Simulation summary

compound  space group  theory  computed absorption onset energy minus bandgap [eV]  E$_{onset}$ (direct absorption, α = 10/μm) [eV]  coefficient of direct absorption for 589 nm light [per μm]  photovoltaic efficiency limit of a 0.5 μm film from direct optical transitions [%]
antimony trisulfide  P-1  r2SCAN+rVV10 shifted to the HSE06 gap  0.35  3.00  0.00  6.3